Computed values

Compound; Space group; Theory; Result
silver(II) fluorosulfate; P-1, no. 2; r²SCAN+rVV10; "number of electrons in occupied 2p states per F atom 5.4; DOS-weighted average of E − E_VBM over occupied F 2p states -5.31 eV"
Na[B(OH)3][B3O3F2(OH)2]; P-1; r2SCAN; "number of electrons in occupied 1s states per H atom 0.4; DOS-weighted average of E − E_VBM over occupied H 1s states -5.96 eV; number of electrons in occupied 2p states per B atom 1.0; DOS-weighted average of E − E_VBM over occupied B 2p states -4.38 eV; number of electrons in occupied 2p states per O atom 4.9; DOS-weighted average of E − E_VBM over occupied O 2p states -2.68 eV"
Ni2RuInC; P4/mmm, no. 123; r2SCAN; "number of electrons in occupied 5p states per In atom 2.2; DOS-weighted average of E − E_F over occupied In 5p states -4.11 eV; number of electrons in occupied 2p states per C atom 3.4; DOS-weighted average of E − E_F over occupied C 2p states -5.81 eV"
Y2Pd5In; I4mm, no. 107; r2SCAN; "number of electrons in occupied 4d states per Y atom 1.9; DOS-weighted average of E − E_F over occupied Y 4d states -3.36 eV; number of electrons in occupied 4d states per Pd atom 9.3; DOS-weighted average of E − E_F over occupied Pd 4d states -3.38 eV; number of electrons in occupied 5s states per In atom 1.1; DOS-weighted average of E − E_F over occupied In 5s states -6.55 eV"